Calculated properties

optB88-vdW predicts that Zn substituting for Si in CsCl-type CoSi (Pm-3m) (1 in 16) has a density of states within about 0.4 eV of the Fermi energy of 0.644 states/eV per atom, a near-E<sub>F</sub> spin polarization of -35.21 %, a total magnetic moment per cell of 8.712 Bohr magnetons and a maximum local spin moment of 0.569 Bohr magnetons.
LDA predicts that orthorhombic Zn<sub>6</sub>Cd<sub>2</sub>SeTe<sub>7</sub> (Pmm2) has a hole effective mass (harmonic mean over directions) of 0.158 m_0.
PBEsol predicts that the (100) facet of tetragonal MnIr<sub>2</sub>Co (I-4m2) (3.6 Å film) has a surface formation energy of 3.02 J/m².
LAK predicts that a neutral Au vacancy (next to 4 Al, 6 Au, 1 Mg and 3 Sc) in MgScAu4Al2 (R-3m) (32-atom cell, from the pure elements) (remark: doubtful: it includes the strain energy of another functional's geometry) has an energy of formation of 0.40 eV.
r2SCAN+SOC predicts that the (101) surface of Hf4CuGa (P4/mcc) (6.1 Å film) (remark: doubtful: it includes the strain energy of another functional's geometry) has a surface formation energy of 1.97 J/m².
HSE12s predicts that an Al-for-Mo substitution (6-fold site) in tetragonal Mo<sub>3</sub>B<sub>2</sub> (P4/mbm) (1 in 18) has a density of states within about 0.4 eV of the Fermi energy of 0.367 states/eV per atom.
HSE06 gives Cd3HgSe2Te2 (Amm2) a calculated largest energy gap near the Fermi level of 0.835 eV and a calculated E<sub>LUMO</sub> − E<sub>HOMO</sub> of 0.835 eV.
LDA gives a neutral Ag-on-Pt antisite defect in cubic Mo<sub>6</sub>PtAg (Pm-3) (32-atom cell) a density of states within about 0.4 eV of the Fermi energy of 0.892 states/eV per atom.
PBEsol predicts that orthorhombic Ba<sub>2</sub>CaPbTi<sub>4</sub>O<sub>12</sub> (Fmm2) (remark: doubtful) has a hole effective mass (harmonic mean over directions) of 1.400 m_0.
r2SCAN predicts that the (100) facet of orthorhombic CsLiI<sub>2</sub> (Immm) (11.7 Å film) has a surface formation energy of 0.17 J/m².
PBEsol predicts that the (100) surface of HgTlCl (P4/nmm) (10.9 Å film) has an ionization potential (IP) of 4.81 eV.
PBEsol predicts that monoclinic Ni<sub>5</sub>Ge (C2/m) has an atomic volume of 10.7 Å³ per atom.